crystal; symmetry; case; functional; remark; result
diplatinum silicide (Pt₂Si); I4/mmm; unsupported Ø 0.8 nm nanowire with [110] axial orientation, made, periodic Pt₁₂Si₆ cell of 18 atoms, current parallel to the wire, at 300 K; PBEsol + non-self-consistent spin-orbit coupling on rescaled r²SCAN geometries; "not checked against measurements; gapped, so only thermal carriers conduct and the value is very unsure"; "ballistic conductance 0.644 G₀; specific ballistic conductance G_b/A 0.101 ×10¹⁵ S/m²; Sharvin conductance per unit area relative to the bulk value 0.196; ratio of electrical conductivity to that of the bulk for a common constant relaxation time 0.0479"
PtAl2; Fm-3m; free-standing 1.14 nm diameter [110] nanowire, 25 atoms per repeat, as Al16Pt9, 300 K, current along the wire; r2SCAN; not checked against measurements; "ballistic conductance at -0.2 eV relative to the Fermi level 7.47 G₀; ballistic conductance at -0.1 eV relative to the Fermi level 8.85 G₀; ballistic conductance at +0.1 eV relative to the Fermi level 5.65 G₀; ballistic conductance at +0.2 eV relative to the Fermi level 7.00 G₀"